r2SCAN+rVV10 run on AgGa5Se8(001) slab (P-42m, No. 111) finished: semilocal electron affinity χ = E_vac − EC = 4.28 eV, ionization energy (IE) calculated with a semilocal XC functional = 5.19 eV
r2SCAN+rVV10 run on SiS2 (silicon(IV) sulfide) (P21/c, No. 14), (100) slab finished: semilocal electron affinity χ = E_vac − EC = 3.39 eV, ionization energy (IE) calculated with a semilocal XC functional = 6.75 eV